Calculated properties

We ran rev-vdW-DF2 on the band of the O-H stretch of hydrogen-bonded OH bonded to Si and Zr (one mode per cell) at the reacting site after the step O-SiMe3* + ZrCl4 → O-ZrCl3* + SiMe3Cl (earlier: SiMe3(NMe2) binds at O-H and loses NMe2 as HNMe2) on α-cristobalite SiO2(101) with 4.9 single silanols per nm² (1.6 nm² cell) (remark: such values missed their lab check in r2SCAN+rVV10; the product may have lower forms) and found that its harmonic vibrational frequency is 3421 cm^-1.

We ran rev-vdW-DF2 on an ordered monolayer of the thiol C11H22S (R-SH → RS* + ½ H2, R = undec-10-enyl) on bare TiN(100) (4.48 molecules per nm², 2 per cell) (remark: this kind of calculation missed its lab check; such changes were mostly too negative) and found that its ΔΦ is 1.48 eV.

When Os on Hf's site in monoclinic HfO2 [P21/c] (charge 0, spin 1, about C1 symmetry, nucleus: O with 3 Hf at 2.07 to 2.13 Å, 2.71 Å from the atom with the most spin) is calculated with r²SCAN on HSE06 geometries, the ¹⁷O quadrupole coupling constant is 1.41 MHz and the net unpaired spin inside the atomic Voronoi polyhedron is 0.051 electrons.

We ran r²SCAN on HSE06 geometries on the complex formed by the H interstitial and Mg on the Al site in theta-aluminum oxide (charge -1, spin 1/2, on the Al site with 6 O at a mean 1.93 Å, about C1 symmetry, nucleus: Mg with 6 O at 1.97 to 2.12 Å, part of the defect, 2.52 Å from the atom with the most spin) (remark: this charge is never the stable one) and found that its C_Q(²⁵Mg) is 5.56 MHz and its net unpaired spin inside the atomic Voronoi polyhedron is -0.002 electrons.